Computed values

| crystal | space group | system | method | remark | result |
|---|---|---|---|---|---|
| Y7Ga3N2 | P2/m, No. 10 | Cd substitutional on Ga (16-fold site), 1 in 6 | PET-MAD-S 1.6 (machine-learned potential) | - | substitution energy 0.0 eV |
| ZrNbNO3 | P21, No. 4 | neutral N vacancy, 24-atom cell | DFT-PBEsol | - | net spin moment of the cell 0.999 μB; largest spin moment on one atom 0.213 μB |
| Mo5Se8Te2 | - | Sc substitutional on Mo (site 4 of 5) in a sheet, 20% Sc | hybrid DFT (HSE06) | - | computed widest gap near the Fermi level 0.355 eV; computed gap between filled and empty levels 0.000 eV |
| RuPt8 | I4/mmm, No. 139 | - | DFT-PBEsol | doubtful: the cells may be in different spin or electronic states, so their differences needn't come from the stated change | volume 15 Å³ per atom |
| Ta4Nb3VC8 | P2/m | - | DFT (r2SCAN) | - | lattice constant a 6.280 Å; lattice constant b 3.144 Å; lattice constant c 8.864 Å |
| Li2Ba2PSb | P-6m2, No. 187 | (11-20) surface, 4.7 Å film | r²SCAN+D4 | - | ionization potential 2.7 eV |
| Zr2TiGe2 | P4/mbm, No. 127 | - | DFT (r2SCAN) | - | density of states within about 0.2 eV of the Fermi level 0.896 states/eV per atom |
| Th2N2S | P-3m1, No. 164 | (11-20) surface, 4.0 Å film | hybrid DFT (HSE06) | - | ionization potential 4.4 eV |